Simulation summary

Within rev-vdW-DF2, conversion of the ring species cyclo[CCH2CH2CCHCH2CHCH]* to cyclo[CCCH2CH2CCHCH2CH]* with release of H* onto Ir(100) is found to have a C-H distance in the transition state (breaking bond) of 1.47 Å, a magnitude of the transition state's imaginary frequency (rigid slab) of 737 cm-1, a net Bader charge on the adsorbate in the transition state of -0.50 e and a zero-point correction to the forward barrier of -0.09 eV.

the reaction MoO2(acac)2* → MoO2(CH3C(O)CHC(CH2)O)(acac)* + H* on Mo(321) precovered with 16.2 B per nm² (1.67 nm² cell, acac: acetylacetonate) was studied in rev-vdW-DF2, where its C-H distance in the transition state (breaking bond) equals 1.71 Å, its magnitude of the transition state's imaginary frequency (rigid slab) equals 261 cm-1, its net Bader charge on the adsorbate in the transition state equals -1.59 e and its zero-point correction to the forward barrier equals -0.14 eV.

Within rev-vdW-DF2, the surface reaction CHC(O)CHCO* + O* ⟶ CC(O)CHCO* + OH* on the Rh(100) slab is found to have a C-H distance in the transition state (breaking bond) of 1.36 Å, a H-O distance in the transition state (forming bond) of 1.30 Å, a magnitude of the transition state's imaginary frequency (rigid slab) of 1573 cm-1, a net Bader charge on the adsorbate in the transition state of -1.59 e and a zero-point correction to the forward barrier of -0.11 eV.

Within rev-vdW-DF2, the dissociation of adsorbed CH3NH2 into adsorbed CH2NH2 and H on the Si/Ti-terminated Ti5Si3(0001) surface (remark: the program warned about an electronic state) is found to have a C-H distance in the transition state (breaking bond) of 1.51 Å, a magnitude of the transition state's imaginary frequency (rigid slab) of 976 cm-1, a net Bader charge on the adsorbate in the transition state of -0.36 e and a zero-point correction to the forward barrier of -0.18 eV.

the dissociation of adsorbed N(CH3)2 into adsorbed CH3NCH2 and H on the Co/Si-terminated CoSi2(110) surface was studied in rev-vdW-DF2, where its C-H distance in the transition state (breaking bond) equals 1.58 Å, its magnitude of the transition state's imaginary frequency (rigid slab) equals 838 cm-1, its net Bader charge on the adsorbate in the transition state equals -0.62 e and its zero-point correction to the forward barrier equals -0.14 eV.

Within rev-vdW-DF2, the reaction CH2NH2* → CHNH2* + H* on Si-terminated Mo5Si3(110) is found to have a C-H distance in the transition state (breaking bond) of 1.77 Å, a magnitude of the transition state's imaginary frequency (rigid slab) of 755 cm-1, a net Bader charge on the adsorbate in the transition state of -0.79 e and a zero-point correction to the forward barrier of -0.16 eV.

CH3CHCHC(ads) → CH2CHCHC(ads) + H(ads) on HfSi(210) (Si termination, b < c < a setting) was studied in rev-vdW-DF2, where its C-H distance in the transition state (breaking bond) equals 1.72 Å, its magnitude of the transition state's imaginary frequency (rigid slab) equals 687 cm-1, its net Bader charge on the adsorbate in the transition state equals -1.97 e and its zero-point correction to the forward barrier equals -0.14 eV.

the reaction CH3CH2CH3* → CH3CHCH3* + H* on Al/Cu-terminated η2-CuAl(001) (axes b < c < a) was studied in rev-vdW-DF2, where its C-H distance in the transition state (breaking bond) equals 1.62 Å, its magnitude of the transition state's imaginary frequency (rigid slab) equals 1082 cm-1, its net Bader charge on the adsorbate in the transition state equals -0.61 e and its zero-point correction to the forward barrier equals -0.18 eV.